Simulation summary

formula, symmetry, system, theory, remark, result
GaInZnO4, R3m, Sc replacing Ga (Sc_Ga), r2SCAN with HSE06 band edges, -, only stable charge state q 0.00 e
gaseous Ga(NMe2)⁺, -, "doublet, cation of: (dimethylamido)gallium", ωB97X-D3(BJ), -, charge on the Ga atom from Hirshfeld population analysis (HPA) 0.61 e; net charge on the dimethylamino ligand from Hirshfeld population analysis 0.39 e; Hirshfeld spin on Ga 0.03; spin population (Hirshfeld) on N(CH3)2 0.97
aqueous cleavage of the Si-O bond of Si(CH3)3-OSi(OH)3 (a cluster model of a silylated oxide or low-k film) by HO2⁻ (keeping its O-O bond), -, "3 additional explicit H₂O, etchant at 1 mol L⁻¹, associative reaction path", ωB97M-V/C-PCM//B3LYP-D4, this method missed its lab check, ΔG‡ at 25 °C (maximum rise in G from the reactants or any prior minimum) 76.7 kJ mol⁻¹; decadic logarithm of the Eyring–Polanyi rate per bond in s⁻¹ at 25 °C with etchant at 1 mol dm⁻³ -0.6
isolated P⁰–Nb⁰ atom pair, -, "lowest-energy electronic solution found, head-on encounter, energy as E_CM", scalar-relativistic LDA, not checked against measurements, distance of closest approach r_0 at E = 1000 eV 0.525 Å; distance of closest approach r_0 at E = 3000 eV 0.3542 Å